{"formula": "OH⁻-induced Si–H bond rupture in Si(SiH3)2(OH)-H (a molecular model of silicon) in aqueous media", "case": "with 3 extra explicit water molecules and 1 M etchant, via an associative route other than the lowest route identified", "xc": "LC-ωPBE-D3(BJ)/SMD//B3LYP-D4", "remark": "this method missed its lab check; rough, as a constrained structure stands in for a saddle", "free energy of activation ΔG_act (25 °C, max. rise from reactants or any prior minimum) [kJ mol⁻¹]": 54.7}
{"formula": "Hf–N bond-breaking reaction of HfF3-NH2 (a cluster representing an oxidized hafnium nitride surface) with F⁻ in water", "case": "3 additional explicit H₂O, etchant at 1 mol L⁻¹, path starting with binding of the new group at the metal center", "xc": "PBE0-D3(BJ)/SMD//B3LYP-D4", "remark": "this method missed its lab check; the metal has fewer neighbors than in many solids, so may react far more easily than its film; the metal may hold too few waters; ωB97M-V's barriers on metals are below measured ones", "free energy of activation ΔG_act (25 °C, max. rise from reactants or any prior minimum) [kJ mol⁻¹]": 56.0, "log10 of the pseudo-first-order Eyring rate constant per bond in s⁻¹ at 25 °C and 1 mol/L etchant": 3.0}
{"formula": "Si-O bond-breaking step in wet etching of Hf silicate by aqueous HF (cluster model SiF3-OHf(OH)3)", "case": "plus 3 explicit H2O, etchant conc. 1 M, proceeding associatively", "xc": "ωB97M-V/C-PCM//B3LYP-D4", "remark": "this method missed its lab check; the metal has fewer neighbors than in many solids, so may react far more easily than its film; the metal may hold too few waters; forms with a further bridge, which can be much lower, were left out", "free energy of activation ΔG_act (25 °C, max. rise from reactants or any prior minimum) [kJ mol⁻¹]": 37.5, "log10 of the pseudo-first-order Eyring rate constant per bond in s⁻¹ at 25 °C and 1 mol/L etchant": 6.2}
{"formula": "aqueous-phase Ge–O hydrolysis of Ge(OH)3-OSiH3, a cluster mimicking the oxide on SiGe, with H3O⁺ as the acid", "case": "no additional explicit waters, 1 M etchant, associative pathway", "xc": "ωB97M-V/C-PCM//B3LYP-D4", "remark": "this method missed its lab check; with so few waters the barrier may be far off", "free energy of activation ΔG_act (25 °C, max. rise from reactants or any prior minimum) [kJ mol⁻¹]": 46.7, "log10 of the pseudo-first-order Eyring rate constant per bond in s⁻¹ at 25 °C and 1 mol/L etchant": 4.6}